DFT results

* monoclinic YScI4 (#10): r2SCAN+rVV10 net moment 0.00 μB per atom
* Tl3Mn2ScSe6 (C2/m): r²SCAN net moment 0.68 μB per atom